{"compound": "zinc blende GaP", "system": "pair made of N substituting for P and O substituting for P, charge -1, C1 symmetry, atom: the defect's O, with 3 Ga as neighbours", "method": "r2SCAN", "remark": "the cell may be too small", "single-atom spring constant k_max along the stiffest direction with all other atoms clamped [eV/Å²]": 14.4, "second-largest eigenvalue of the single-atom Hessian (all other atoms frozen) [eV/Å²]": 9.26, "smallest eigenvalue of the on-site force-constant matrix with all other atoms held fixed [eV/Å²]": 2.70}